r²SCAN run on BaMg2O3 in Immm finished: elastic Debye temperature = 525.1 K
GGA-PBEsol run on post-perovskite CaSnO3 finished: elastic Debye temperature = 514.5 K
GGA-PBEsol run on HfZr2Rh in P4/mmm finished: elastic Debye temperature = 277.6 K
PET-OMAD-S (machine-learned potential) run on Si5C4Ge in Cm finished: elastic Debye temperature = 860.2 K
rev-vdW-DF2 run on SrSn2Te3 in P-3m1 finished: elastic Debye temperature = 212.6 K
GGA-PBEsol run on Pd2AlSn3 in Pn-3m finished: elastic Debye temperature = 228.2 K
GGA-PBEsol run on Pd2CuIn in I4/mmm finished: elastic Debye temperature = 301.0 K
GGA-PBEsol run on MnFeSn2 in Fm-3m finished: elastic Debye temperature = 149.0 K